Calculated properties

With DFT (r2SCAN), we obtain for a pair made of a missing O atom and P on the Si site (VO–PSi) in hafnon (hafnium silicate) (charge -3, C1 symmetry, atom: the defect's P, with 1 O and 1 Hf as neighbours) a bond angle O-P-Hf of 139 degrees.
With ωB97X-D3(BJ), we obtain for the gas-phase protolysis Sn(CH3)4 + HCl → Sn(CH3)3Cl + CH4 a Sn-Cl distance (new bond in the first product) of 2.35 Å, a Sn-Cl Mayer bond order (new bond in the first product) of 0.91, a Hirshfeld charge on the Sn in the first product of 0.54 e, a H-C distance (new bond in the second product) of 1.10 Å and a H-C Mayer bond order (new bond in the second product) of 1.00.
Calculations on a pair made of O on the N site and Hf on the Si site (ON–HfSi) in β-silicon nitride in P63/m (charge state -3, at the N site coordinated by 3 Si at 1.73–1.74 Å) with DFT (r2SCAN) yield a Bader charge of N (mean over 2 atoms 3.3 Å from the defect's centre) of -2.34 e, a Bader charge of Si (one atom 3.3 Å from the defect's centre) of 3.09 e, a Bader charge of N (mean over 3 atoms 3.7 Å from the defect's centre) of -2.32 e, a Bader charge of Si (one atom 4.0 Å from the defect's centre) of 3.07 e and a Bader charge of N (one atom 4.8 Å from the defect's centre) of -2.21 e.
Calculations on O_ad on Cp/Ru(10-15) with a Cp surface density of 1.8 nm⁻² (A = 1.69 nm²) with r²SCAN+rVV10//rev-vdW-DF2 (remark: the same calculation in rev-vdW-DF2 missed its lab check on clean surfaces) yield a formation energy (against H2O(g) and H2(g)) of -0.95 eV.
With HSE06+D3(BJ), we obtain for an O vacancy with added N near the interface of amorphous SiO2 on monolayer MoS2 (1.8 Å into the amorphous SiO2 from interface 1) (remark: one site in one model; this method missed its lab check) an isotropic N-14 hyperfine coupling of the atom with the most spin (charge state 0) of 22.7 MHz.
Calculations on the band of the C-H stretch of CH bonded to two C and Hf (5 modes per cell) at the reacting site before the step O-Hf(C5H5)(OH)2* + H2O → O-Hf(OH)3* + CpH (earlier: HfCp(NMe2)3 binds at O-H and loses NMe2 as HNMe2, then H2O replaces the grafted group's NMe2 with OH, releasing HNMe2 (twice)) on OH-terminated α-cristobalite SiO2(101) with 4.9 single Si-OH groups per nm² (simulation cell of 1.6 nm²) with DFT (PBEsol) (remark: not checked against measurements; rough, from few k-points) yield an infrared intensity (per cell, summed over both in-plane directions) of 4.1 km/mol.
With DD-RSH-CAM, we obtain for Ta on Cd's site in Mg3CdTe4 in P-43m (an ordered alloy) a lowest stable charge of 0.00 e.
With r²SCAN-D4/SMD//B3LYP-D4 with no outer waters, we obtain for the aqueous conversion of [V(C2H4O2)(OH)(H2O)4]²⁺ (octahedral, triplet, ligand bound by 1 carboxyl O, protonated at carboxyl O) to [V(C2H3O2)(H2O)6]²⁺ (capped trigonal prismatic, triplet, ligand bound by 1 carboxyl O) (balanced by liquid water; ligand, in any protonation state: acetate) (remark: not checked against measurements) a standard Gibbs energy change at 25 °C of 36.4 kJ/mol.
Calculations on Hf0.5Zr0.5O2 (polar orthorhombic, No. 29) doped with Gd on 12.5% of cation sites and F on 6.25% of anion sites (stress-free, one Hf14Zr14Gd4O60F4 SQS, monodomain, 1 = long axis, 3 = polarization direction with fluorite as the nonpolar reference) with DFT (PBEsol) (remark: not checked against measurements) yield a piezoelectric constant d33 of -2.3 pm/V, a piezoelectric constant d31 of -1.8 pm/V, a piezoelectric constant d32 of -2.1 pm/V, a piezoelectric constant d15 of -2.1 pm/V, a piezoelectric constant d24 of 8.5 pm/V and a piezoelectric constant d33,f of a clamped film (along c) of -3.73 pm/V.
With RPBE//rev-vdW-DF2, we obtain for SiCl3OCH(CH3)2(a) → SiCl2OCH(CH3)2(a) + Cl(a) on Ti5Si3(0001)-Si/Ti (remark: the program warned about an electronic state; an earlier saddle may be higher; further bonds break past the saddle; the top lies below the separated reactants or products) an activation barrier from the adsorbed reactant of -0.04 eV and an energy of the transition state relative to the gas-phase reactant of -0.84 eV.
With r²SCAN-D4//ωB97X-D3(BJ), we obtain for the gas-phase protolysis Sc(acac)3 + HCl → Sc(acac)2Cl + Hacac (Hacac: acetylacetone (enol), acac: acetylacetonate) (remark: the same calculation in ωB97M-V missed its lab check on activation energies; the saddle lies below the separated products) an activation enthalpy at 298 K (from separated reactants, singlet path) of -9.0 kJ/mol.
With r²SCAN+rVV10, we obtain for the band of the Si-H stretch of SiH bonded to Ge and two Si (2 modes per cell) at the reacting site after the step Si2H6(g) → Si2H5* + H* (at two bonded surface atoms (bare Si and bare Ge)) on otherwise H-covered Si(110) (1.3 nm² cell) (remark: the product may have lower forms) a harmonic wavenumber of the band's lowest mode of 2144 cm-1 and a harmonic wavenumber of the band's highest mode of 2150 cm-1.
Calculations on a Ga atom (bonded to 5 O; 3.90 Å from the defect) at interstitial H (charge -1; as H on metal; nearest metals Ga at 1.6 Å, Ga at 1.6 Å, Ga at 2.5 Å, Ga at 3.1 Å and Ga at 3.3 Å) in a-In–Ga–Zn–O with cation ratio In:Ga:Zn = 1:4:1 with DFT (r2SCAN) (remark: such values missed their lab check; a learned potential made the glass; usually not the lowest form at this charge; includes a lasting rearrangement of the glass) yield a quadrupole coupling C_Q of ⁷¹Ga of 5.8 MHz and a field-gradient asymmetry η of 0.88.
With r²SCAN on HSE06 geometries, we obtain for Li on the Al site (LiAl) in α-alumina (charge -1, spin 1/2, about C1 symmetry, nucleus: O with 4 Al at 1.87 to 2.01 Å, 2.49 Å from the atom with the most spin) (remark: in a test radical the isotropic part was over 25% off the all-electron value) an isotropic ¹⁷O hyperfine coupling a of -22.0 MHz and an axial ¹⁷O hyperfine coupling b (A∥ = a + 2b) of -22.5 MHz.
Calculations on an As-vacancy complex (VC–AsC) in cubic carbon in Fd-3m (total spin moment of 2 μB in the +1 charge state and 1 μB in the 0 charge state) with DFT (r2SCAN) (remark: such barriers missed their lab check, and real ones can be far lower) yield a classical capture barrier from the configuration-coordinate curves (hole capture at charge 0) of 0.13 eV.
With a mean-field microkinetic model on optB88-vdW//rev-vdW-DF2 (worse than guessing on published processes), we obtain for the Ir(CH2CHCH2)(CO)3/O3 thermal ALD process for Ir on Ir(100) (doses: 10 Pa for 2 s then 100 Pa for 10 s, with 5 s purges) (remark: this model missed its lab check; the precursor already loosens a ligand as it lands; the model has no sink for the precursor's carbon, so any that stays limits growth; unlimited, CVD-like growth from an endless supply of gas, with solid C favoured; the outcome rests on a by-product's vapour pressure, which is very unsure) a net Ir growth per cycle (400 °C) of 180 atoms/nm².
With optB88-vdW//rev-vdW-DF2, we obtain for the reaction Ti(N(CH3)2)2(NH3)Cl2* → Ti(N(CH3)2)2(NH3)Cl* + Cl* on N/Ti-terminated TiN(100) (remark: the same calculation in rev-vdW-DF2 missed its lab check; the top lies below the separated reactants or products) an activation barrier from the adsorbed reactant of 0.96 eV.
Calculations on an O atom (bonded to 2 Ga at 1.83 to 1.84 Å) in amorphous Ga-Zn oxide (Ga:Zn = 2:1) (defect-free, quenched sample 7) with r²SCAN with semicore states (remark: such values missed their lab check; a learned potential made the glass) yield a quadrupole coupling C_Q of ¹⁷O of -5.84 MHz.
Calculations on perovskite SrTiO3 with 1 Ca for Sr and 1 Zr for Ti in 8 formula units (one quasi-random cell, stress-free, space group P1, pseudocubic axes a ≤ b ≤ c) with DFT (PBEsol) (remark: not checked against measurements; the perovskite cell's tilts and polarity may come from its cation order; omits the quantum motion that keeps real SrTiO3 non-polar; includes local shifts around the defects) yield a mean polar displacement of Ti along a of 0.073 Å, a mean polar displacement of Ti along b of 0.057 Å and a mean polar displacement of Ti along c of 0.087 Å.
With DFT (PBEsol), we obtain for intergranular zirconium diffusion along the Σ3(112)[1-10] symmetrical tilt boundary in fcc copper (remark: the same calculation in r2SCAN missed its lab check) an energy of the substitutional Zr above the most stable state of Zr there of 0.00 eV, an energy of the pair of substitutional Zr and a vacancy on Cu sites above the most stable state of Zr there of 0.37 eV and an energy of the Zr interstitial or interstitialcy above the most stable state of Zr there of 1.05 eV.
With DFT (r2SCAN), we obtain for C on S's site next to N on S's site in 2H-WS2 in P63/mmc (2H polytype, at the measured lattice, charge -1, C3v symmetry, local vibrational mode: the 3rd highest of 4, 2-fold degenerate) an isotope shift of the harmonic wavenumber (¹⁵N in place of ¹⁴N at the defect's N) of -21.2 cm-1.
With DFT (PBEsol), we obtain for a Sb monomer on Al(111) (remark: the same calculation in r2SCAN+rVV10 missed its lab check on barriers) a hopping diffusion barrier in the easiest direction of 0.197 eV.
With optB88-vdW on rev-vdW-DF2 geometries, we obtain for an ordered monolayer of the phosphonic acid C6H7O3P (R-PO(OH)2 → RPO3H* + ½ H2, R = phenyl) on pristine Re(0001) (molecules packed at 5.08 per nm², 2 to a cell) (remark: not checked against measurements) a reaction energy per molecule (from the uncoated surface and the gas, negative if favourable) of -2.93 eV.
With transition-state theory with Eckart tunneling on CCSD(T)//ωB97X-D3(BJ), we obtain for vapor-phase SiF2 insertion into a bond of Si(CH3)4 producing CH3Si(CH3)2SiF2CH3 (remark: the same calculation in ωB97M-V missed its lab check on rates; may be far slower at low pressure) a log10 of the rate constant in cm³ molecule⁻¹ s⁻¹ (100 °C, high-pressure limit) of -34.7, a log10 of the rate constant in cm³ molecule⁻¹ s⁻¹ (200 °C, high-pressure limit) of -30.5, a log10 of the rate constant in cm³ molecule⁻¹ s⁻¹ (300 °C, high-pressure limit) of -27.7 and a log10 of the rate constant in cm³ molecule⁻¹ s⁻¹ (400 °C, high-pressure limit) of -25.7.
Calculations on one N2 molecule in non-crystalline LaAlO3 (at the limiting aperture of a single model cell, centered 1.44 Å from the closest atom of the undeformed glass, with a nearest contact of 2.56 Å from diffusant N to network O) with PBE0-D3(BJ) on r²SCAN+rVV10 geometries (remark: not checked against measurements; a learned potential made the glass; bonds of the glass change; what the saddle joins is unconfirmed; the barrier is only a lower bound for its path; a lower path may be missing; counted from a lower form of the glass; the top is approximate, as no saddle converged) yield a barrier to diffusion (highest point of the easiest path through the glass, relative to the lowest site) of 2.42 eV.
With rev-vdW-DF2, we obtain for an ordered monolayer of C6H6O (R-OH → RO* + ½ H2, R = phenyl) on pristine Pt(111) (molecules packed at 4.28 per nm², 2 to a cell) (remark: this kind of calculation missed its lab check; such changes were mostly too negative) a change in work function on coating of -1.45 eV.
Calculations on an ordered monolayer of the amine C8H19N (R-NH2 → RNH2*, R = octyl) on bare (110)-oriented NiAl surface (molecules packed at 4.33 per nm², 1 to a cell) with optB88-vdW on rev-vdW-DF2 geometries (remark: not checked against measurements; noisy by about 0.05 eV) yield a work function of the uncoated surface of 4.91 eV.
Calculations on a pair made of a missing Si atom and C on the Si site (VSi–CSi) in zinc-blende SiGe (alloy with long-range order, defect charge -1, defect symmetry Cs) with RPBE at r²SCAN's lattice (remark: the ground state's spin is unsure; the cell may be too small) yield a mean distance from C to 4 Ge neighbours (for the defect's C, 64-site cell, one k-point) of 2.102 Å.
With HSE06 on r²SCAN geometries, we obtain for a Ga atom (bonded to 4 O; 2.91 Å from the defect) at interstitial H (charge +1; as a hydroxyl; nearest metals In at 2.6 Å, Ga at 2.7 Å, In at 2.7 Å, In at 2.8 Å and In at 2.8 Å) in a-In–Ga–Zn–O with cation ratio In:Ga:Zn = 3:1:1 (remark: such values missed their lab check; a learned potential made the glass; the sign means little, as η is near 1) a quadrupole coupling C_Q of ⁷¹Ga of 14.9 MHz.
With r²SCAN+rVV10//rev-vdW-DF2, we obtain for the reaction chd* → cyclo[CH2CHCHCHCHCH]* + H* on Mo(110) precovered with 5.3 Br per nm² (1.12 nm² cell, chd: 1,3-cyclohexadiene) (remark: the same calculation in rev-vdW-DF2 missed its lab check on clean surfaces' barriers; the layer rearranges into a higher form than its reference, and a lower one may exist) an activation barrier from the adsorbed reactant of 0.25 eV and an energy of the transition state less that on the clean surface, both relative to the gas of 1.35 eV.
With r²SCAN on r²SCAN+rVV10 geometries, we obtain for a Cl atom (in ClMoO2; bonded to Mo) of reacted MoO2Cl2 (split into ClMoO2 (on O and Zr) and Cl (on Zr)) on bare, unpassivated (001) surface of the monoclinic polymorph of ZrO2 (areal coverage of 0.93 per square nanometer) (remark: the surface is metastable, as it has a lower form; other products may be lower) a Bader charge of Cl (ground state) of -0.42 e, a Bader charge of Cl (with the core hole, counting its charge) of 0.16 e and an adsorbate's gain of Bader electrons with the core hole (which overstates the charge transfer) of 0.34.
With PBEsol on HSE06 geometries, we obtain for a pair made of Zr on the Hf site and Sr on the Hf site (ZrHf–SrHf) in monoclinic hafnium oxide (charge -1, spin 1/2, about C1 symmetry, nucleus: Zr with 7 O at 1.94 to 2.29 Å, part of the defect, 3.84 Å from the atom with the most spin) (remark: the isotropic part is numerically unsure by about 3 MHz; the isotropic part lacks core polarization) an isotropic ⁹¹Zr hyperfine coupling a of 0.15 MHz.